{"compound": "Yb4MgPd intermetallic", "space_group": "F-43m", "method": "r2SCAN", "density of electronic states at εF [per eV per atom]": 1.07}
{"compound": "V3Al intermetallic", "space_group": "Pm-3n", "method": "r2SCAN", "density of electronic states at εF [per eV per atom]": 0.90}
{"compound": "SrCuZn2Al intermetallic", "space_group": "Imm2", "method": "r2SCAN", "density of electronic states at εF [per eV per atom]": 0.51}
{"compound": "barium antimonide (Ba8Sb)", "space_group": "I4/mmm", "method": "r2SCAN", "density of electronic states at εF [per eV per atom]": 0.74}
{"compound": "Ca3Au3Al8 intermetallic", "space_group": "C2/m", "method": "r2SCAN", "density of electronic states at εF [per eV per atom]": 0.27}
{"compound": "Ca3Fe2Ni4 intermetallic", "space_group": "C2/m", "method": "r2SCAN", "density of electronic states at εF [per eV per atom]": 0.61}
{"compound": "Ti6Ir5Cu intermetallic", "space_group": "Cmmm", "method": "r2SCAN", "density of electronic states at εF [per eV per atom]": 0.78}
{"compound": "Cs2Pd2ThTe4", "space_group": "C2/m", "method": "r²SCAN+rVV10", "density of electronic states at εF [per eV per atom]": 0.39}